Simulation summary

According to hybrid DFT (HSE06), a Vac(In) (q = 0) center (site 6 of 6) in GaIn6As5Sb2 [Cm] (supercell of 42 atoms) has a computed largest energy gap near the Fermi level of 0.258 eV and a computed E_gap (HOMO-LUMO) of 0.000 eV.

According to DFT-PBEsol, a Vac(B) (q = 0) center in Ga3BN2P2 [P3m1] (32-atom cell, chemical potentials of the pure elements) has a defect formation enthalpy ΔH_f of 2.8 eV.

At the DFT (r2SCAN) level, RuWTaTi [P4mm] shows an electronic DOS in a window of about ±0.4 eV centered on the Fermi energy of 0.538 states/eV per atom.

At the vdW-DF2 level, a Vac(Ag) (q = 0) center (16-fold site) in Ag5Ca [F-43m] (supercell of 24 atoms) (remark: doubtful: a label or description may not fit the structure that was computed) shows an electronic DOS in a window of about ±0.4 eV centered on the Fermi energy of 0.388 states/eV per atom.

According to DFT-PBEsol, Nb4TiTaGe4 [P4/m] has an atomic volume of 16 Å³/atom.

According to hybrid DFT (HSE06), AlZr2Sc [P4/mmm] has a formation energy per atom of -0.3 eV atom⁻¹.

According to DFT (r2SCAN), an As(Se) center in SnAuScS2Se [Cmcm] (substituted fraction x = 1/6) has a substitution energy of 1.5 eV.

According to r²SCAN+rVV10, a Mo(Ta) center in WTaTi [P3m1] (substituted fraction x = 1/9) (remark: doubtful: it includes the strain energy of another functional's geometry) has a substitution energy of -0.2 eV.

According to DFT (r2SCAN), a S(N) center in potassium nitride (K3N) [P6_3/mcm] (substituted fraction x = 1/6) has a substitution energy of -4.9 eV.

According to DFT (r2SCAN), a neutral Zn-on-Rh antisite in HfRh4NiZn2 [P4/mmm] (32-atom cell) has an electronic DOS in a window of about ±0.4 eV centered on the Fermi energy of 0.450 states/eV per atom, a spin polarisation near the Fermi level of -34.51 %, a total magnetization of the cell of 6.605 μ_B and a largest atomic spin magnetic moment of 1.091 μ_B.

At the HSE12+SOC level, a (010)-oriented BiSO3F surface [P2_1/m] (3.5-Å-thick slab) shows a computed energy gap of 3.2 eV.

At the DFT (r2SCAN) level, a Ru(Cu) center in stannite CZTSe (substituted fraction x = 1/8) shows an a-axis length of 5.706 angstrom, a cell length c of 11.47 angstrom, a ⟨d⟩ from the doped site to its 4 NNs of 2.476 angstrom and a volume change per atom of 1.043 %.

At the DFT (r2SCAN) level, an Ag(Cu) center in Cu4Nb4TaSi4 [I4/m] (substituted fraction x = 1/8) shows an electronic DOS in a window of about ±0.4 eV centered on the Fermi energy of 0.309 states/eV per atom.

At the r²SCAN+rVV10 level, an ultrathin sheet of W2STe3 [Pm] (1L nanosheet) (remark: doubtful: it includes the strain energy of another functional's geometry) shows a formation energy per atom of -0.2 eV atom⁻¹.

According to DFT-PBEsol, a (101)-oriented Al3Cu2Ru surface [P4/mmm] (14.2-Å-thick slab) has a γ_surf of 2.1 J/m^2.

At the DFT-PBEsol level, a Vac(Cd) (q = 0) center (site 3 of 3) in HgCd3Te4 [P3m1] (32-atom cell, chemical potentials of the pure elements) shows a defect formation enthalpy ΔH_f of 2.4 eV.

At the PET-MAD-S 1.6 (machine-learned potential) level, a Se(Te) center in AuCo2Te4 [I4_1/amd] (substituted fraction x = 1/16) shows a substitution energy of -0.1 eV.

At the HISS+SOC level, a Mo(Ir) center in Al3Ir [P6_3/mmc] (12.5% Mo substitution) shows an electronic DOS in a window of about ±0.4 eV centered on the Fermi energy of 0.108 states/eV per atom.

At the hybrid DFT (HSE06) level, a Vac(Se) (q = 0) center (site 1 of 6) in MoZrPdSe6 [Cm] (supercell of 27 atoms) shows an electronic DOS in a window of about ±0.4 eV centered on the Fermi energy of 0.165 states/eV per atom.

At the SCAN+rVV10 level, Ca substituting for Na in Na2MgH4Se2O10 [P-1] (1 in 4) shows a total magnetization of the cell of 1 μ_B and a largest atomic spin magnetic moment of 0.369 μ_B.

According to DFT-PBEsol, Fe substituting for Ni in CoPtNi2 [P4/mmm] (6.25% Fe) has an a-axis length of 3.608 angstrom, a cell length c of 3.607 angstrom, a ⟨d⟩ from the doped site to its 12 NNs of 2.552 angstrom and a volume change per atom of 0.249 %.

According to BEEF-vdW, SnHgCu2S2Se2 [C2] has a computed E_gap (HOMO-LUMO) of 0.000 eV.

At the hybrid DFT (HSE06) level, a N(O) center (next to 1 Cu and 2 W) in W2GaCuO8 [C2/c] (substituted fraction x = 1/32) shows a computed largest energy gap near the Fermi level of 1.140 eV, a computed E_gap (HOMO-LUMO) of 0.414 eV, a total magnetization of the cell of 1 μ_B and a largest atomic spin magnetic moment of 0.737 μ_B.

According to hybrid DFT (HSE06), a N(O) center (3-fold site) in AlIn2ScO6 [C2/m] (substituted fraction x = 1/24) has an a-axis length of 9.303 angstrom, a b-axis length of 5.460 angstrom, a cell length c of 5.167 angstrom, a ⟨d⟩ from the doped site to its 3 NNs of 2.126 angstrom and a volume change per atom of 0.749 %.

At the DFT (LDA) level, Pb substituting for Ga (next to 4 N) in Ga3Al2N4P [Cm] (1 in 9) shows an electronic DOS in a window of about ±0.4 eV centered on the Fermi energy of 0.121 states/eV per atom.

At the PET-OMat-S (machine-learned potential) level, Pt3CuNi4Co2 [C2] shows an arithmetic mean of the Voigt and Reuss shear moduli of 84.11 GPa, a Young's modulus (Voigt–Reuss–Hill average) of 220.1 GPa, a highest Γ-point phonon frequency of the simulation cell of 250.1 cm^-1, a mixing enthalpy with respect to Imm2 CoNi2Cu2 and Imm2 CoNi2Pt2 of -13.43 meV atom⁻¹, a Poisson's ratio (Voigt–Reuss–Hill average) of 0.308 and a longitudinal wave velocity of the polycrystalline aggregate of 4.777 km/s.

At the DFT-PBEsol level, a (101)-oriented Ga5Sc4Ca surface [P4/mmm] (9.9-Å-thick slab) shows a γ_surf of 1.4 J/m^2.

At the DFT (r2SCAN) level, a Zn(In) center in In3Rh2Hf3 [P31m] (substituted fraction x = 1/18) shows an electronic DOS in a window of about ±0.4 eV centered on the Fermi energy of 0.427 states/eV per atom.

At the rVV10 level, a Fe(Pt) center in PtZrS3Te [P3m1] (substituted fraction x = 1/4) (remark: doubtful: the moment doesn't fit the electron count, so bands are partly filled on this k-mesh) shows an electronic DOS in a window of about ±0.4 eV centered on the Fermi energy of 0.368 states/eV per atom, a spin polarisation near the Fermi level of -19.37 %, a total magnetization of the cell of 2.11 μ_B and a largest atomic spin magnetic moment of 1.657 μ_B.

According to r²SCAN+rVV10, the (100) surface of MnPdNiGa [I-4m2] (3.8 Å film) has a γ_surf of 1.8 J/m^2.

According to r²SCAN+SOC, Sc3AuAl2 [P4/mmm] has an electronic DOS in a window of about ±0.2 eV centered on the Fermi energy of 0.613 states/eV per atom.

At the DFT-PBEsol level, a (100)-oriented AgLaMgSi2 surface [I-4m2] (6.4-Å-thick slab) shows a workfunction of 3.9 eV.